PBEsol run on AuSn₂(111) surface (Fm3̄m), thickness t = 3.9 Å finished: near-Fermi-level density of states (DOS, window half-width ≈ 0.2 eV) = 0.568 states/eV per atom
PET-OMat-S+D3(BJ) (machine-learned potential) run on Mg₃SnSi₂N₆ (P31m) finished: v_t (polycrystal) = 4.355 km s⁻¹, Θ_D (elastic) = 636.6 K
RPBE run on MnP-type NiSi(100) surface (Pnma), thickness t = 5.1 Å finished: work function φ = 4.67 eV; vs expt.: NiSi (Pnma): work function 4.82 eV
MACE-MPA-0 (machine-learned potential) run on PdPtTe2 (R3m), neutral Pd interstitial, 28-atom cell, from the pure elements (remark: doubtful: it includes the strain energy of another functional's geometry) finished: energy of formation = 0.01 eV
PBE run on L11 CoPt(101̄0) surface, thickness t = 5.5 Å finished: mean nearest-neighbour (NN) spacing = 2.512 Å, geometric slab thickness excluding atomic radii = 4.662 Å, minimum interatomic distance = 2.443 Å
r2SCAN+D4 run on In₄Te₂SeS (P3m1), neutral Te vacancy (site 1 of 2), supercell size: 32 atoms finished: calculated widest DOS gap near the Fermi level E_F = 0.507 eV, calculated energy gap between occupied and unoccupied states = 0.507 eV
PBEsol run on Zr₂NC(112̄0) surface (R3̄m), thickness t = 9.8 Å finished: work function φ = 3.15 eV
PBEsol run on TiAg₃(111) surface (Pm3̄m), thickness t = 9.4 Å finished: mean nearest-neighbour (NN) spacing = 2.801 Å, geometric slab thickness excluding atomic radii = 7.016 Å, minimum interatomic distance = 2.771 Å
MACE-MPA-0+D3(BJ) (machine-learned potential) run on SrCaTiSnO₆ (Pmmm) finished: formation enthalpy = -2.87 eV/atom
AM05 run on ThZn₄ (I4/mmm), with -1.5% equibiaxial strain applied parallel to (001) finished: near-Fermi-level density of states (DOS, window half-width ≈ 0.4 eV) = 0.600 states/eV per atom
MACE-MPA-0 (machine-learned potential) run on Cd2ZnTe3 (Cm), Ag substituting for Zn, 1 in 5 finished: substitution energy E_sub = 0.61 eV
PBEsol run on Ga₂Al₂As₃Sb (C2), P at the As position (site 1 of 2), site fraction 1/12 finished: a-axis length = 12.87 Å, unit cell dimension b = 5.783 Å, lattice parameter c = 5.784 Å, average distance from the dopant site to its 4 nearest neighbors = 2.383 Å, change in average atomic volume = -0.756 %